DFT results

Within DFT-r2SCAN, a neutral O vacancy (V(O)) (site 2 of 6) in Hf₃Zr₃N₄O₆ [Cm] (32-atom cell) is found to have a mean outward shift of the defect site's first shell of neighbours of 0.011 Å and a largest shift of a host atom of 0.070 Å.
A neutral Pt vacancy (V(Pt)) in platinous sulfide (PtS) [P4₂/mmc] (under -0.75% of biaxial strain in the (001) plane, 32-atom cell) was studied in DFT-PBEsol, where its mean outward shift of the defect site's first shell of neighbours equals -0.021 Å and its largest shift of a host atom equals 0.179 Å.
A neutral W vacancy (V(W)) in HfWN₂ [P6̄m2] (36-atom cell) was studied in DFT-PBE, where its mean outward shift of the defect site's first shell of neighbours equals 0.154 Å and its largest shift of a host atom equals 0.263 Å.
Within DFT-PBEsol, a neutral Ru vacancy (V(Ru)) in 4H-barium ruthenium trioxide (40-atom cell) is found to have a mean outward shift of the defect site's first shell of neighbours of 0.144 Å and a largest shift of a host atom of 0.383 Å.
A neutral O vacancy (V(O)) in manganous oxide (MnO) [R3̄m] (28-atom cell) was studied in DFT-PBE, where its mean outward shift of the defect site's first shell of neighbours equals -0.100 Å and its largest shift of a host atom equals 0.102 Å.
Neutral antisite Te on the Sb sublattice (Te(Sb)) (site 2 of 3) in BiSb₃Te₆ [Cm] (30-atom cell) was studied in PBE+D3(BJ), where its mean outward shift of the defect site's first shell of neighbours equals 0.027 Å and its largest shift of a host atom equals 0.151 Å.
A neutral Sb vacancy (V(Sb)) in In₂AlAs₂Sb [P3m1] (24-atom cell) was studied in DFT-PBEsol, where its mean outward shift of the defect site's first shell of neighbours equals -0.279 Å and its largest shift of a host atom equals 0.509 Å.
Within PBE+D3(BJ), neutral antisite Se on the Sb sublattice (Se(Sb)) (next to 4 Se and 2 Te) in Sb₄Se₃Te₃ [Pm] (40-atom cell) is found to have a mean outward shift of the defect site's first shell of neighbours of 0.039 Å and a largest shift of a host atom of 0.237 Å.
Within DFT-r2SCAN, a neutral Nb vacancy (V(Nb)) in niobium(II) oxide (NbO) [Pm3̄m] (24-atom cell) is found to have a mean outward shift of the defect site's first shell of neighbours of 0.030 Å and a largest shift of a host atom of 0.074 Å.
A neutral Mg vacancy in LiSr4Mg [I422] (24-atom cell) was studied in DFT-PBEsol, where its mean outward shift of the defect site's first shell of neighbours equals 0.036 Å and its largest shift of a host atom equals 0.268 Å.
Neutral antisite As on the In sublattice (As(In)) in In₄Sb₃As [P4̄3m] (32-atom cell) was studied in DFT-PBE, where its mean outward shift of the defect site's first shell of neighbours equals -0.048 Å and its largest shift of a host atom equals 0.083 Å.
Neutral antisite Sb on the Al sublattice (Sb(Al)) in Al₄AsSb₃ [I4̄2m] (32-atom cell) was studied in DFT-r2SCAN, where its mean outward shift of the defect site's first shell of neighbours equals 0.264 Å and its largest shift of a host atom equals 0.548 Å.
A neutral Cu vacancy (V(Cu)) in Be₄CuCd [F4̄3m] (24-atom cell) was studied in DFT-PBE, where its mean outward shift of the defect site's first shell of neighbours equals -0.001 Å and its largest shift of a host atom equals 0.122 Å.
Within DFT-PBEsol, a neutral N vacancy (site 5 of 5) in Hf2Ti2NbN5 [Imm2] (50-atom cell) is found to have a mean outward shift of the defect site's first shell of neighbours of 0.026 Å and a largest shift of a host atom of 0.094 Å.
Within DFT-r2SCAN, neutral antisite P on the Al sublattice (P(Al)) in InAlAsP [P3m1] (36-atom cell) is found to have a mean outward shift of the defect site's first shell of neighbours of 0.041 Å and a largest shift of a host atom of 0.122 Å.
Neutral antisite Hf on the Zr sublattice (Hf(Zr)) in HfZrS₂Te₂ [P3m1] (24-atom cell) was studied in PBE+D3(BJ), where its mean outward shift of the defect site's first shell of neighbours equals -0.029 Å and its largest shift of a host atom equals 0.030 Å.
Within DFT-PBEsol, neutral antisite Sb on the In sublattice (Sb(In)) (next to 3 P and 1 Sb) in In₃GaP₃Sb [Pm] (32-atom cell) is found to have a mean outward shift of the defect site's first shell of neighbours of 0.104 Å and a largest shift of a host atom of 0.363 Å.
Within DFT-PBEsol, a neutral Cr vacancy (V(Cr)) in copper chromium disulfide (CuCrS₂) [R3m] (under +3% of biaxial strain in the (0001) plane, 28-atom cell) is found to have a mean outward shift of the defect site's first shell of neighbours of 0.044 Å and a largest shift of a host atom of 0.292 Å.
Within DFT-PBEsol, a neutral O vacancy (V(O)) in cadmium metaarsenate (CdAs₂O₆) [P3̄1m] (27-atom cell) is found to have a mean outward shift of the defect site's first shell of neighbours of -0.060 Å and a largest shift of a host atom of 0.147 Å.
A neutral O vacancy (V(O)) in iron(III) oxyfluoride (FeOF) [Pmn2₁] (24-atom cell) was studied in DFT-PBEsol, where its mean outward shift of the defect site's first shell of neighbours equals 0.133 Å and its largest shift of a host atom equals 0.243 Å.
Within DFT (LDA), neutral antisite In on the Ga sublattice (In(Ga)) (site 1 of 2) in InGa₂AlS₆ [R3] (30-atom cell) is found to have a mean outward shift of the defect site's first shell of neighbours of 0.099 Å and a largest shift of a host atom of 0.126 Å.
Within DFT-PBE, a neutral O vacancy (V(O)) (next to 3 Cu and 1 Li) in LiCuO [C2/m] (24-atom cell) is found to have a mean outward shift of the defect site's first shell of neighbours of -0.191 Å and a largest shift of a host atom of 0.392 Å.
Neutral antisite Hf on the Ti sublattice (Hf(Ti)) (site 1 of 2) in HfTi₃N₄ [C2/m] (32-atom cell) was studied in DFT-PBEsol, where its mean outward shift of the defect site's first shell of neighbours equals 0.038 Å and its largest shift of a host atom equals 0.046 Å.
A neutral Mo vacancy (V(Mo)) in CrMoCN [P6̄m2] (32-atom cell) was studied in DFT-PBEsol, where its mean outward shift of the defect site's first shell of neighbours equals -0.004 Å and its largest shift of a host atom equals 0.060 Å.
Within r2SCAN+D3(BJ), a neutral Br vacancy (V(Br)) in tetragonal bismuth(III) oxybromide (24-atom cell) is found to have a mean outward shift of the defect site's first shell of neighbours of -0.009 Å and a largest shift of a host atom of 0.052 Å.
Within DFT-PBEsol, a neutral Hf vacancy (V(Hf)) (site 1 of 2) in Hf₂ZrTiN₄ [R3m] (32-atom cell) is found to have a mean outward shift of the defect site's first shell of neighbours of 0.077 Å and a largest shift of a host atom of 0.111 Å.
Neutral antisite Fe on the Si sublattice (Fe(Si)) in D03 triiron silicide (32-atom cell) was studied in DFT (LDA), where its mean outward shift of the defect site's first shell of neighbours equals 0.002 Å and its largest shift of a host atom equals 0.012 Å.
Neutral antisite Nb on the In sublattice (Nb(In)) in niobium indium carbide MAX phase [P6₃/mmc] (32-atom cell) was studied in DFT-PBE, where its mean outward shift of the defect site's first shell of neighbours equals -0.010 Å and its largest shift of a host atom equals 0.022 Å.
A neutral Fe vacancy (V(Fe)) in iron tribromide (FeBr₃) [R3̄] (under -2.4% of biaxial strain in the (0001) plane, 32-atom cell) was studied in rVV10, where its mean outward shift of the defect site's first shell of neighbours equals 0.025 Å and its largest shift of a host atom equals 0.231 Å.
Within DFT-PBEsol, a neutral O vacancy (V(O)) (site 3 of 5) in K₂TaNbO₆ [Pm] (30-atom cell) is found to have a mean outward shift of the defect site's first shell of neighbours of 0.278 Å and a largest shift of a host atom of 0.282 Å.
Within DFT-PBE, a neutral vacancy (V(Zn)) in hexagonal close-packed zinc metal (36-atom cell) is found to have a mean outward shift of the defect site's first shell of neighbours of -0.091 Å and a largest shift of a host atom of 0.156 Å.
A neutral Pt vacancy (V(Pt)) (site 4 of 5) in Pt₅S₄Se₆ [P1] (30-atom cell) was studied in PBE+D3(BJ), where its mean outward shift of the defect site's first shell of neighbours equals 0.082 Å and its largest shift of a host atom equals 0.149 Å.